CdCa2I6 [C2/m] was studied in HSE06+D3, where its calculated E_gap equals 3.5 eV.
NiCaPN [P4/nmm] was studied in HSEsol, where its calculated E_gap equals 0.0 eV.
Within HSE06, Al4Ni4CoTi [Cm] is found to have a calculated E_gap of 0.0 eV.
RhSb3Se3S5 [Cm] was studied in r²SCAN+D3(BJ), where its calculated E_gap equals 0.0 eV.